Within DFT-PBE, the (11-20) face of Hf1 Si2 Ta1 in R-3m (5.5 Å film) is found to have a density of states within about 0.2 eV of the Fermi energy of 0.662 states/eV per atom.
The (10-10) surface of HfN in P63/mmc (8.2 Å film) was studied in DFT-PBE, where its density of states within about 0.2 eV of the Fermi energy equals 0.356 states/eV per atom.
Mo1 Ta1 W1 in P3m1 was studied in rev-vdW-DF2, where its density of states within about 0.2 eV of the Fermi energy equals 0.478 states/eV per atom and its average Fermi velocity equals 7.180 10⁵ m/s.
Within vdW-DF2, the (100) surface of TiNiSi2 in Pmn21 (3.8 Å film) is found to have a density of states within about 0.2 eV of the Fermi energy of 0.613 states/eV per atom.
The (010) face of Mo2 Ti1 in Fmmm (9.1 Å film) was studied in r²SCAN+rVV10, where its density of states within about 0.2 eV of the Fermi energy equals 0.992 states/eV per atom.
Within DFT-PBEsol, a (100) surface slab of B2 Ta3 (about 9 Å thick, with V for the outermost Ta) is found to have a density of states within about 0.2 eV of the Fermi energy of 0.644 states/eV per atom.
A two-dimensional structure of niobium diselenide in P6₃/mmc (5 layers) was studied in PBE+D3(BJ), where its density of states within about 0.2 eV of the Fermi energy equals 0.906 states/eV per atom.
Within DFT-PBE, a (100) surface slab of cobalt monophosphide (about 8 Å thick) is found to have a density of states within about 0.2 eV of the Fermi energy of 0.646 states/eV per atom.
Within DFT-PBEsol, the (10-10) surface of MoRe in R-3m (5.6 Å film) is found to have a density of states within about 0.2 eV of the Fermi energy of 1.279 states/eV per atom.
Within DFT-PBE, the (11-20) face of Ag2 Co1 Sn2 in P-6m2 (6.6 Å film) is found to have a density of states within about 0.2 eV of the Fermi energy of 0.691 states/eV per atom.
Within DFT (LDA), a two-dimensional structure of titanium(IV) sulfide in P-3m1 (3 layers) (remark: doubtful) is found to have a density of states within about 0.2 eV of the Fermi energy of 0.174 states/eV per atom.
Within DFT-PBEsol, Au1 In4 in Ccce is found to have a density of states within about 0.2 eV of the Fermi energy of 0.396 states/eV per atom.